Crystal	Symmetry	Case	Method	Remark	Result
amorphous SiBCN with 8 at.% H (Si28B24N54C8H10 model)	-	reaction Si-C + HF → Si-F + H-C of one molecule with one Si-C bond, product geometry, one site chosen for a low TS energy (before reaction: bond length 1.98 Å, Si under attack bound to 3 N and 1 C, departing C bound to 1 B and 3 Si at 97°, 102° and 136° from the bond)	r2SCAN+rVV10	the glass is a bond-switching model; other bonds change too; the molecule splits at another bond first	leaving-group distance d(Si–C_lg) at the attacked Si 2.80 Å; r(Si_attacked–F_molecule) 1.77 Å; interatomic distance between the reacting molecule's F and the migrating H 1.87 Å; leaving C–transferred H separation 1.09 Å
O vacancy with 2 N in place of 2 O beside it near the interface of amorphous HfO2 on amorphous In2O3	-	2.0 Å into the a-HfO2 from interface 1	r²SCAN	one site in one model; shallow levels aren't counted; a nearby site is lower; a lower state of another sort isn't counted; includes a wider rearrangement of the stack	stable charge state at the a-In2O3 VBM 4 e; most stable charge state when E_F lies at the CBM of a-In2O3 2 e
theta-alumina	-	tungsten interstitial (W_i), at the energy minimum of the migration path	HSE	a rival form or path lies close; the supercell may bias an open shell's anisotropy; not checked against measurements	lowest principal value of the elastic dipole tensor for q = +2, E_F = E_VBM (positive = expansive) 19.3 eV; middle of the three eigenvalues of the elastic dipole P, charge state q = +2, Fermi level pinned at the VBM, P > 0 for expansion 28.7 eV; P_max(q = +2, E_F = E_VBM), largest eigenvalue of the elastic dipole tensor (positive = expansion) 34.2 eV
Al2O3/Al0.25Ga0.75N(0001) interface	-	Ga atom (bonded to 3 N at 1.97 to 2.01 Å; 1.9 Å from the defect's centre; 5.9 Å into the Al0.25Ga0.75N from the interface at the Ga face (0001) of Al0.25Ga0.75N) at an N vacancy (charge 0; spin moment 1 μB; 6.1 Å into the Al0.25Ga0.75N from the interface at the N face (000-1) of Al0.25Ga0.75N) in a stack	r2SCAN ΔSCF on HSE06 geometries	atoms' shifts narrowly missed their lab check; one small model of the interface; the glass has partly ordered; the mean of any spin-split line	Ga 2p BE shift vs. the same atom without the defect -0.47 eV
second intermediate in the aqueous cleavage of the Si-N bond of SiF2-NH in the ring SiF2NH(SiH2NH)2 (a cluster model of silicon nitride) by F⁻	-	3 further explicit waters, etchant at 1 mol/L, associative path; at this point: adduct	B3LYP-D4/C-PCM	-	internuclear distance of the scissile Si–N bond to the leaving group 2.062 Å; silicon–oxygen distance in the new bond 1.648 Å; ∠(new ligand–central atom–leaving group) 89 deg
reaction Ru(cod)(CO)3* → Ru(cod)(CO)2* + CO* on Ru(0001)	-	cod: 1,5-cyclooctadiene	harmonic transition-state theory on rev-vdW-DF2	this method missed its lab check on barriers; the saddle is mainly another motion than the bond's breaking	log10 of the site-normalized backward rate constant in s⁻¹ at unit coverages, 300 °C 7.8; log10 of the reaction probability per gas-surface collision at 300 °C 0.0
diamond cubic Si	Fd-3m	B on Si's site next to interstitial C, charge 0, spin 1/2, about C2v symmetry, nucleus: Si with 4 Si at 2.34 to 2.36 Å, 3.37 Å from the atom with the most spin, mean of 4 alike	r2SCAN on HSE06 geometries	-	local spin population from Voronoi analysis 0.027 electrons
hcp Ru(0001) / 7.3 N atoms per nm² / CsCl-type NiAl(110) junction	-	listed bottom to top, 13:7 surface-cell match, strain ≤ 1.1%, close-packed rows parallel	r²SCAN	an idealized interface; a lower structure may exist	average Bader charge per N atom in the interlayer -1.82 e; minimum N-Al distance 1.90 Å; minimum N-Ni distance 1.86 Å; minimum N-Ru distance 1.99 Å
surface-bound Al(N(CH3)2)2(acac) on NiAl(110) terminated by both aluminum and nickel atoms	-	acac: acetylacetonate	optB88-vdW//rev-vdW-DF2	the same calculation in rev-vdW-DF2 missed its lab check	adsorption energy E_ads (negative = bound) -2.23 eV; formation energy (reference states: Al(s), CH4(g), H2O(g), NH3(g), H2(g)) 4.10 eV
tetragonal niobium trialuminide	I4/mmm, tetragonal	F bound to the Al vacancy, minimum-energy V_Al site, F neighbors: 1 Al + 2 Nb, incl. E_f(V_Al), μ_F from F2(g), μ_Al from elemental Al	PBEsol on rescaled r2SCAN geometries	not checked against measurements	energy of solution ΔE_sol (ZPE not included) 0.26 eV; solution energy with zero-point vibrational energy (ZPVE) evaluated at the r2SCAN level 0.28 eV
Si-Si cleavage reaction between F⁻(aq) and the Si(OH)3-SiH3 cluster model of silicon	-	4 extra explicit H2O, [etchant] = 1 M, associative pathway	r2SCAN-D4/SMD//B3LYP-D4	this method missed its lab check; the change with temperature is unreliable	decadic logarithm of the Eyring–Polanyi rate per bond in s⁻¹ at 80 °C with etchant at 1 mol dm⁻³ 5.2
amorphous phase of In-Ga-Zn-O with 3:1:2 cation stoichiometry	-	In atom (with a share of the trapped electrons; neighbours O at 2.16, 2.23, 2.24, 2.31 and 2.34 Å; nearest metal In at 2.96 Å; 2.6 Å from the defect) at interstitial H (charge -1; as a hydroxyl; nearest metals Zn at 2.4 Å, Zn at 2.4 Å, In at 2.6 Å, In at 2.7 Å and In at 2.9 Å)	HSE06 ΔSCF on r2SCAN geometries	not checked against measurements; a learned potential made the glass; the structure isn't a minimum in HSE06; it may ionize in a larger cell; metals trap two of the electrons, and in HSE06 such forms are almost never as stable as charge +1; includes a lasting rearrangement of the glass; without the cell's charged background, about 0.2 eV higher per unit of positive charge	In 3d BE shift vs. mean In BE of the defect-free film -0.08 eV
P21/c ZrO2 with 6.25% of the cations replaced by Al, charge-balanced by O vacancies at 1.56% site concentration	-	stress-free, Zr30Al2O63 SQS supercell, one configuration	r2SCAN+rVV10	-	average effective coordination number of Al 5.2; mean bond distance of Al to its bonded neighbours 1.921 Å; average effective coordination number of Zr 6.5; mean bond distance of Zr to its bonded neighbours 2.132 Å; average effective coordination number of O 3.3; mean bond distance of O to its bonded neighbours 2.118 Å
isolated Mo adatom on Cu(111) whose top layer contains Ag at a fraction of 1/4	-	-	r2SCAN+rVV10	the added element's arrangement is assumed	shortest distance to an Cu atom at the most stable adsorption site 2.60 Å; adatom height at the lowest-energy site, relative to the outermost atom of the clean surface 1.68 Å; Bader charge at the lowest-energy site 0.41 e; absolute Hirshfeld spin moment of the adatom at its most stable site 4.16 μB
β-Si3N4(0001) with NH2 and NH coverages of 6.0 and 6.0 nm⁻²	-	etch step (*N)2SiF2 + MeOH(g) → (*N)SiF2(OCH3) + *NH (MeOH breaking the Si-N back bond; once the site has reacted with 1 HF; the site also has a dative bond to *NH2), 1.50 nm² surface cell	HSE06-D3(BJ)//r2SCAN+rVV10	not checked against measurements; other bonds change too	ΔE (separated reactants → product) -0.97 eV; reaction energy from separated reactants to product at the most favorable site found -0.97 eV
the reaction AlH(CH3)2* + ScBr3* → AlH(CH3)2Br* + ScBr2* on Al/Sc-terminated Al3Sc(111)	-	-	harmonic transition-state theory on rev-vdW-DF2	this method missed its lab check on barriers; the saddle is only one stage's, and another may be higher; DFT didn't follow the whole path	log10(k_f/s⁻¹) at 200 °C, per site at unit coverages 3.8; log10(k_f/s⁻¹) at 300 °C, per site at unit coverages 5.2; log10(k_f/s⁻¹) at 400 °C, per site at unit coverages 6.2; log10 of the site-normalized backward rate constant in s⁻¹ at unit coverages, 300 °C 12.6
monoclinic HfO2(010) between W(110) electrodes with 5.6 more O per nm²	-	W atom (bonded to 2 O at 2.04 to 2.21 Å, 1 N at 2.14 Å and 6 W at 2.69 to 3.25 Å; bonded to the added N; in the electrode's outer plane) at N on O's site (1.7 Å into the monoclinic HfO2(010) from the electrode's outer plane) in a stack	LAK ΔSCF on r2SCAN geometries	atoms' shifts narrowly missed their lab check; one small model of the interface	W 4f BE shift vs. the same atom without the defect 0.09 eV
4H-SiC	P63mc	Be on C's site, on the quasi-cubic site of C, net spin 2 μB at charge +2 and 3 μB at charge +1, in a metastable form at charge +2	r²SCAN	it has rearranged away from the named sites; one charge is never the lowest (negative U)	total mass-weighted distortion ΔQ (+2/+1) 6.03 amu^½ Å; largest shift in atomic position between the relaxed +2 and +1 charge states 1.81 Å
the third transition state in the aqueous cleavage of the Si-O bond of Si(OSiH3)F2-OSiH3 (a cluster model of SiO2) by water (helped by NH4⁺)	-	3 further explicit waters, etchant at 1 mol/L, associative path; at this point: H transfer	B3LYP-D4/C-PCM	-	internuclear distance of the scissile Si–O bond to the leaving group 1.649 Å; imaginary frequency magnitude 221 cm^-1
AlN(0001) with 75% of the surface Al atoms bearing NH2 and 25% bearing NH3	-	tricarbonyl(cycloheptatriene)molybdenum adsorbed, 1.00 nm² supercell	ωB97M-V//r2SCAN+rVV10	not checked against measurements; the polar slab has an unscreened field	molecular adsorption energy (negative if bound) -0.76 eV
amorphous InGaZnO4 cooled from the melt at 270 K/ps	-	hydroxyl's H at interstitial H (charge +1)	LAK on r2SCAN geometries	such values missed their lab check, which had only other elements; a learned potential made the glass; some sites include a lasting rearrangement of the glass	average absolute value of C_Q(²H) across 32 sites 0.245 MHz; lower end of the range of ²H C_Q magnitudes at 32 sites 0.124 MHz; max abs(C_Q) for ²H over 32 sites 0.307 MHz; standard deviation (1σ) of the magnitude of the ²H quadrupolar coupling constant C_Q over 32 sites 0.051 MHz; avg. absolute ²H QCC (C_Q, 6 sites, attached O bonded to 2 In + 1 Zn) 0.252 MHz; avg. absolute ²H QCC (C_Q, 4 sites, attached O bonded to 1 In + 1 Ga) 0.237 MHz
the gas-phase dissociative ionization e⁻ + BCl(NMe2)2 → BCl(NMe2) + NMe2⁺ + 2 e⁻	-	-	ωB97M-V//ωB97X-D3(BJ)	not checked against measurements; a ground state's spin is unsure; the ion is taken intact, though it has a lower isomer	thermochemical threshold at 0 K 13.65 eV
an adatom of Sn on free-standing monolayer SnSe (puckered)	-	-	HSE	not checked against measurements	binding energy of the free neutral atom to the sheet (positive if bound) 1.60 eV
TaN	P-62m	r2SCAN structure	r2SCAN + SOC + Boltzmann transport with a constant relaxation time	the same calculation in r2SCAN missed its lab check on Hall coefficients for a constant mean free path; the mean Hall coefficient's sign depends on the scattering that is assumed	ordinary R_H at 295 K (H ∥ a, low-field limit, negative if electron-like) 5.62 ×10⁻¹⁰ m³/C; R_H (ordinary, B → 0, B ∥ c, T = 295 K, negative if electron-like) -1.74 ×10⁻¹⁰ m³/C; direction-averaged initial slope dρ_H/dB of the ordinary Hall resistivity at 295 K (negative if electron-like) 3.17 ×10⁻¹⁰ m³/C
Sr-doped, O-deficient tetragonal Hf0.5Zr0.5O2 (P42/nmc) with Sr on 3.12% of cation sites and compensating vacancies on 1.56% of O sites	-	epitaxially strained to the (001) plane of the polar phase at 0% biaxial strain, in its own lowest-energy orientation, single Zr16Hf15SrO63 SQS	GGA-PBEsol	not checked against measurements; the tetragonal cell is distorted, and is tetragonal only on average	shortest edge length of the pseudo-cubic unit cell 5.040 Å; intermediate pseudocubic lattice parameter 5.091 Å; pseudocubic long-axis length 5.253 Å
a parallel bilayer of MoSe2 sliding from AbA BcB to AbA CaC stacking	-	at -1% biaxial strain, sites lettered from the bottom, anions in capitals	optB86b-vdW	the same calculation in r2SCAN+rVV10 missed its lab check; sensitive to the choice of valence shells	shear DW width (FK model) 3.97 nm
amorphous In-Ga-Zn oxide (In:Ga:Zn = 1:3:6)	-	Zn atom (neighbours O at 1.97, 2.00, 2.05, 2.08 and 2.15 Å; nearest metal Zn at 2.78 Å; 4.03 Å from the defect) at interstitial H (charge 0; as H on metal; nearest metals Zn at 1.7 Å, Zn at 1.7 Å, Zn at 2.6 Å, Zn at 3.3 Å and Ga at 3.4 Å)	r²SCAN	a learned potential made the glass; the structure isn't a minimum in HSE06; this form is never the stable one in HSE06	atomic s spin population ρ_s in the PAW sphere -0.004 electrons; p contribution to the atom's net spin in its projector augmented-wave (PAW) sphere -0.003 electrons; d contribution to the atomic spin moment inside the PAW sphere 0.014 electrons
amorphous phase of In-Ga-Zn-O with 1:1:4 cation stoichiometry	-	Zn atom (neighbours O at 1.91, 1.98 and 2.06 Å; nearest metal Zn at 2.86 Å; 1.83 Å from the defect) with the most spin in its sphere at an O vacancy (charge +1; the missing O was bonded to 4 Zn; nearest metals Zn at 1.8 Å, Zn at 1.9 Å, Zn at 2.0 Å, Zn at 2.3 Å and Ga at 3.5 Å)	r²SCAN	a learned potential made the glass; this form is never the stable one in HSE06	atomic s spin population ρ_s in the PAW sphere 0.049 electrons; p contribution to the atom's net spin in its projector augmented-wave (PAW) sphere 0.054 electrons; d contribution to the atomic spin moment inside the PAW sphere 0.002 electrons
the gas-phase dissociative electron attachment e⁻ + AsS → As⁻ + S	-	-	B2GP-PLYP-D3(BJ)//ωB97X-D3(BJ)	not checked against measurements	thermochemical threshold at 0 K 3.21 eV
cubic cobalt monosilicide	P213, cubic	O_i migration, H2O/H2 atmosphere at 1 bar per gas, treated as a dilute solid solution with no compound precipitation	r2SCAN + harmonic transition-state theory	not checked against measurements	log₁₀ of the permeability Φ (atoms m⁻¹ s⁻¹) at 100 °C -42.2; log₁₀ of the permeability Φ (atoms m⁻¹ s⁻¹) at 400 °C -14.4; log₁₀ of the permeability Φ (atoms m⁻¹ s⁻¹) at 800 °C -1.4
Si(OH)2F-OSiH3 + OH⁻ + N(CH3)4⁺ reaction (aqueous, Si-O cleavage, SiO2 cluster model)	-	3 additional explicit water molecules, 1 M preassociated etchant, associative pathway	ωB97M-V/C-PCM//B3LYP-D4	this method missed its lab check	Gibbs free energy barrier at 25 °C (largest rise from the reactants or any preceding minimum) 41.3 kJ/mol; lg(k/s⁻¹) per bond from Eyring theory at 25 °C and c(preassociated etchant) = 1 mol/L 5.6
Ge–O bond scission in GeCl(OH)2-OGeH3, a molecular model of GeO2, via acidic hydrolysis with H3O⁺ in water	-	1 M etchant, 3 more waters treated explicitly, associative channel, distinct from the lowest-lying path found	LC-ωPBE-D3(BJ)/SMD//B3LYP-D4	this method missed its lab check	Gibbs free energy barrier at 25 °C (largest rise from the reactants or any preceding minimum) 61.7 kJ/mol